Calculated properties

Q: What does DFT (r2SCAN) give for MgBeSi2P4 (space group I-4)?
A: The formation energy is -0.44 eV/atom.

Task: estimate the r2SCAN+rVV10 result for Ba4 O12 Ti1 Zr3(112) surface (space group Im-3m).
Answer: surface energy 1.56 J/m2

Task: estimate the r2SCAN+rVV10 result for Al1 As1 Ga2 Te3(010) surface (space group Cm).
Answer: surface energy 0.53 J/m2

Task: estimate the r2SCAN, harmonic result for CsCl-type PdBe.
Answer: lowest optical phonon at Γ (negative if imaginary) by r2SCAN 373 cm⁻¹, highest phonon at Γ without the LO shift by r2SCAN 373 cm⁻¹, lowest phonon among the waves that double the cell (negative if imaginary) by r2SCAN 105 cm⁻¹, most imaginary phonon (negative, or 0 if there is none) by r2SCAN 0 cm⁻¹, top of the phonon spectrum by r2SCAN 450 cm⁻¹ and mean phonon frequency by r2SCAN 266 cm⁻¹

Q: What does r2SCAN+rVV10 give for YRu2CP (space group Cmcm)?
A: The net magnetic moment is 0.00 μB/atom.

Task: estimate the r2SCAN+rVV10 result for B1 F5 Zn1 (space group C2/c).
Answer: shear modulus 20 GPa and Young's modulus 52 GPa

Q: What does DFT (r2SCAN) give for Ag8 Al8 Ge1 Mg15 Te32 (space group I-4)?
A: The net magnetic moment is 0.00 μB/atom.

Q: What does the study of a defect (r2SCAN, against HSE06's band edges) give for interstitial S in BaMgO2 (space group P3121)?
A: The defect's formation energy in mid-gap, under the growth that favours it is 3.44 eV and the interstitial's formation energy in mid-gap, from its element is 1.64 eV.

Task: estimate the DFT (r2SCAN) result for SrCuScS3 (space group Cmcm).
Answer: net magnetic moment 0.00 μB/atom

Task: estimate the RPBE result for Ni3 Sc1 Si2(001) surface (space group Pmmn) (slab: large).
Answer: adsorption energy of H by RPBE -0.312 eV

Task: estimate the r2SCAN+rVV10 result for K2Th2Se5 (space group Cmce).
Answer: bulk modulus 42 GPa

Task: estimate the the study of doping limits (r2SCAN+rVV10, against HSE06's band edges) result for Cd4 S1 Se1 Te2 (space group I-4).
Answer: p-type doping limit above the valence-band top -0.16 eV and n-type doping limit below the conduction-band bottom -0.59 eV

Task: estimate the DFT (r2SCAN) result for Pd1 Rh2 Se4 (space group Fd-3m).
Answer: calculated band gap 0.00 eV

Q: What does DFT (r2SCAN) give for an isolated P impurity in CrB-type YGe?
A: The heat of solution of P is -1.40 eV, the heat of solution of P at saturation is 1.12 eV, the change of volume by one atom of P is -2.8 Å³ and the excess of the heat at saturation over that from the element is 2.52 eV.

Task: estimate the DFT (r2SCAN) result for Mo1 O32 Sn3 Zr12 (space group I-43m).
Answer: volume 11.2 Å³/atom

Q: What does DFT (r2SCAN) give for Cu16 Gd15 O48 Sc1(0001) surface (space group R3) (remark: may be polar)?
A: The surface energy is 1.44 J/m2.

Q: What does DFT (r2SCAN) give for a neutral vacancy on the N sublattice in Ba6 Ge5 N2 (space group Pmmn) (nitrogen-rich environment)?
A: The formation energy is 1.51 eV.

Task: estimate the DFT (r2SCAN) result for Au1 Gd2 Ge1 (space group Amm2).
Answer: net magnetic moment 3.67 μB/atom

Task: estimate the DFT (r2SCAN) result for the (221) surface of Ho2Cu2Zn (space group P4/mbm).
Answer: surface energy 1.22 J/m2

Task: estimate the r2SCAN+rVV10 result for Ca3 Ge3 Pd1 (space group Cmcm).
Answer: density 4.75 g/cm³, energy above competing phases 41 meV/atom, cohesive energy 4.08 eV/atom and states at Fermi level 0.33 per eV per atom

Q: What does DFT (r2SCAN) give for Gd1 K1 Se4 (space group P4/nbm)?
A: The volume is 27.4 Å³/atom.

Q: What does DFT (r2SCAN) give for TaBO4 (space group I41/amd)?
A: The depth of the self-trapped hole's level is 1.01 eV and the hole self-trapping energy is 0.094 eV.

Task: estimate the DFT (r2SCAN) result for rhombohedral alite (Ca3SiO5).
Answer: density 3.09 g/cm³, energy above competing phases 52 meV/atom and cohesive energy 6.04 eV/atom
In the lab, it shows a density of 3.224 g/cm³ (hexagonal).

Task: estimate the HSE06, of the electrons alone, at long wavelengths result for Lu2 Mo1 O6 (space group C2/c).
Answer: birefringence 0.073 and refractive index 2.038

Q: What does r2SCAN+rVV10 give for CaMn(CO3)2 (space group R-3)?
A: The largest atomic moment is 4.24 μB, the magnetisation is 0.00 T and the lead of parallel spins over the best other order is -4 meV per magnetic atom.

Task: estimate the HSEsol result for Bi6 In1 O36 Y17 (space group P1).
Answer: volume 15.0 Å³/atom

Task: estimate the DFT (r2SCAN) result for the (100) surface of Cu19Sn16 (space group P1).
Answer: surface energy 0.81 J/m2

Q: What does r2SCAN+U give for Nb18 Ni1 O36 Ti5 (space group P3) (remark: the magnetic order is undecided)?
A: The net magnetic moment is 0.00 μB/atom.

Task: estimate the DFT (r2SCAN) result for Ta12Al8ON3 (space group R32) (no spin).
Answer: density 11.80 g/cm³, cohesive energy 6.64 eV/atom and states at Fermi level 0.347 per eV per atom

Q: What does the study of a defect (r2SCAN, against HSE06's band edges) give for Mg on Lu's site in M'-LuTaO4 (space group P2/c)?
A: The defect's formation energy in mid-gap, under the growth that favours it is 0.28 eV.

Task: estimate the derived from the study of a defect (r2SCAN, against HSE06's band edges), and from the study of self-trapping (r2SCAN, with the carrier's self-interaction removed) result for interstitial H in Pb3TiO5 (space group P21).
Answer: cost of replacing a hole by a proton -0.92 eV

Q: What does DFT (r2SCAN) give for the (210) surface of SrAl12 (space group I4/mmm)?
A: The surface energy is 0.91 J/m2.